Calculated properties

compound & system & functional & remark & core-level O 1s binding energy (from the vacuum level of the adsorbate-free surface, calibrated to one measured line) [eV] & core-level O 1s binding-energy shift (relative to the substrate's own line) [eV] \\
\hline
OH-terminated α-cristobalite SiO2(101) bearing 4.9 single Si–OH groups per square nanometer & O atom (in C5H13OSi; bonded to C and Si; accepting 2 H bonds from O) of the adsorbed product of the step O-SiMe2(NMe2)* + iPrOH → O-SiMe2(OiPr)* + HNMe2 (earlier: SiMe2(NMe2)2 binds at O-H and loses NMe2 as HNMe2), adsorbed at a surface density of 0.61 × 10¹⁴ per cm² & HSE06 ΔSCF on r²SCAN+rVV10 geometries & its lab check passed, but had no case like this; the product may have lower forms & 538.07 & 0.12 \\